First-principles data

According to PET-OMat-S+D3(BJ) (machine-learned potential), BeCdHg2Zn4Se4Te4 (Fmm2) has a G_VRH of 19.65 GPa, an E_Hill of 52.18 GPa, a Γ-point frequency of the computational cell's topmost phonon branch of 460.1 cm-1 and a formation energy referenced to the Pmm2 phases of CdHgZn2Se2Te2 and BeHgZn2Se2Te2 of 2.871 meV/atom.
According to HSE06@PBE, Ga3AlPAs3 (R3m) has a computed largest eigenvalue gap in the neighborhood of the Fermi level of 1.795 eV and a computed gap between the highest occupied and lowest unoccupied levels of 1.795 eV.
According to RPBE, Mg2WMoO8 (C2) (remark: doubtful) has a conduction-band effective mass of 6.27 m_0.
At the r2SCAN+D3(BJ) level, the (10-10) surface plane of wurtzite AlAs (3.5 Å film) shows a valence band maximum below the vacuum level of 5.87 eV. Experiment gives AlAs (F-43m) an ionisation energy of 6 eV.
According to r2SCAN, a film, in (001) orientation, of HfO2 (about 10 Å thick) has a valence band maximum below the vacuum level of 7.58 eV.
According to rev-vdW-DF2, the (010) surface plane of Sc4InN5 (Immm) (9.1 Å film) (remark: doubtful: it includes the strain energy of another functional's geometry) has a γ_surf of 1.36 J m⁻².
According to r2SCAN, ScPdZn (Cmcm) has a volume of 17.0 Å^3/atom.
According to PBE, the (010) surface plane of PtNiGe2 (P21/c) (11.9 Å film) has a computed band gap E_g of 0.00 eV.
At the r2SCAN level, Ti replacing Hf (Ti_Hf) (site 3 of 5) in Hf5VC2N4 (Cm) (1 in 15) (remark: doubtful: it includes the strain energy of another functional's geometry) shows a substitution energy of 0.66 eV.
According to PBE, Si replacing Ge (SiGe) (site 2 of 2) in HfZrGe2O8 (I-4) (1 in 4) (remark: doubtful) has a substitution energy of -2.99 eV.
At the HSE06+D3(BJ) level, rock-salt LiCl (Fm-3m) shows a computed band gap E_g of 8.00 eV. Experiment gives it a band gap of 9.4 eV (rock salt, mostly low-temperature values).
According to PBE+D3(BJ), a two-dimensional structure of MnBi2Te4 (R-3m) (1 layer) (remark: not the ground state) has a highest spin moment of any atom of 4.249 μB.
According to PBEsol, the (100) surface plane of Pd2InSb (Pmn21) (3.9 Å film) has a vacuum work function of 4.33 eV.
At the LDA level, the (110) surface plane of MgAg2Cd (Fm-3m) (4.7 Å film) shows a γ_surf of 1.17 J m⁻².
At the PBE level, AgRh (P4/mmm) shows a magnetic moment of 0.28 Bohr magnetons per atom.
According to GFN1-xTB (tight binding), a two-dimensional structure of Pb2TeSe (remark: doubtful: the cell and its end members may not have kept one structure) has an alloy formation energy referenced to the corresponding PbSe and PbTe sheets of 37.83 meV/atom.
At the AM05 level, the (010) surface plane of orthorhombic PtSi (7.3 Å film) shows a vacuum work function of 4.81 eV. Experimentally, PtSi (Pnma) has a work function of 5.4 eV (approximate mid-value of reported values).
At the PBE level, the neutral S self-interstitial (S_i) in Zn2STe (R3m) (28-atom cell, from the pure elements) shows an E_f of 1.03 eV.
At the PBEsol level, the (100) surface of alpha-cristobalite SiO2 (P41212) (10.1 Å film) shows a valence band maximum below the vacuum level of 7.07 eV. Measurements on SiO2 (amorphous) find an ionisation energy of 9.4 eV.
At the r2SCAN+SOC level, WMo (Cmmm) shows a computed band gap E_g of 0.00 eV.
At the PBEsol level, Ge substituting for P (8-fold site) in Sr3P4 (Cc) (1 in 16) shows a highest spin moment of any atom of 0.122 μB.
According to PBE, the (110) surface of Pd2GeSi (P4/mmm) (6.5 Å film) (remark: doubtful) has a density of electronic states g(E) within roughly 0.2 eV on either side of the Fermi level of 0.431 states/eV per atom.
At the r2SCAN level, the (11-20) surface plane of HgMgTe2 (R3m) (6.9 Å film) shows a computed lowest direct bandgap of 1.611 eV.
At the PBEsol level, FeCo3 (P-6m2) shows a lattice parameter a of 2.453 Å, a lattice parameter c of 8.066 Å, a volumetric mass density of 9.193 g cm⁻³, a mean nearest-neighbour (NN) spacing of 2.438 Å and a minimum distance between any two atoms of 2.434 Å.